First-principles data

Q: What does r2SCAN give for a Zn atom (bonded to 4 O; to 5 O without the defect; 2.12 Å from the defect) at an O vacancy (charge +2; the missing O was bonded to 2 In, 1 Ga and 1 Zn; nearest metals In at 2.0 Å, Zn at 2.1 Å, Ga at 2.3 Å, In at 2.8 Å and In at 2.8 Å) in a-InGaZnO4 (cooling rate 3 K/ps) (remark: such values missed their lab check; a learned potential made the glass; includes a lasting rearrangement of the glass; the sign means little, as η is near 1)?
A: The ⁶⁷Zn NQCC (C_Q) is -24.6 MHz and the η (EFG) is 0.91.

Task: estimate the LAK on r2SCAN geometries result for a Zn atom (bonded to 3 O and 1 H; to 4 O without the defect; 1.75 Å from the defect) at an O vacancy holding one H (charge +1; as H on metal; the missing O was bonded to 4 Zn; nearest metals Zn at 1.7 Å, Zn at 2.0 Å, Zn at 2.4 Å, Zn at 2.6 Å and Zn at 3.4 Å) in amorphous In-Zn-O with In:Zn = 1:3 (remark: such values missed their lab check; a learned potential made the glass; includes a lasting rearrangement of the glass; the sign means little, as η is near 1).
Answer: ⁶⁷Zn NQCC (C_Q) -13.5 MHz